[r2SCAN ΔSCF on r2SCAN+rVV10 geometries] hydroxylated bixbyite In2O3(111), with 3.4 bridging OH per nm², surface In atom (bonded to 5 O, and to F of the adsorbate; 1.4 Å below the adsorbate-free surface's top heavy atom; one of 2 alike) beside the adsorbed product of the step O-H* + WF6 → O-WF5* + HF, coverage 0.56 per nm² (remark: its lab check passed, but had no case like this; its calibration, in a metal, may not carry over; the product may have lower forms): In 3d5/2 core ionization energy (relative to the vacuum level of the surface with no adsorbate, calibrated using one experimental peak) = 448.59 eV